Simulation summary

With r2SCAN on HSE06 geometries, we obtain for an Os dopant on an Al site in α-alumina [R-3c] (charge +2, spin 3/2, about C3 symmetry, nucleus: O with 4 Al at 1.79 to 1.98 Å, 3.81 Å from the atom with the most spin, mean of 3 alike) a ¹⁷O quadrupolar coupling constant C$_Q$ of 2.15 MHz and a site spin magnetisation (Voronoi-cell integration) of 0.006 electrons. With r2SCAN on HSE06 geometries, we obtain for a pair made of an In dopant on a Hf site and a Sc dopant on a Hf site in monoclinic hafnium oxide (charge -1, spin 1/2, about C1 symmetry, nucleus: O with 2 Hf at 2.02 to 2.09 Å and 1 In at 2.10 Å, 2.67 Å from the atom with the most spin) (remark: a lower, rearranged state exists) a ¹⁷O quadrupolar coupling constant C$_Q$ of -2.13 MHz and a site spin magnetisation (Voronoi-cell integration) of 0.032 electrons.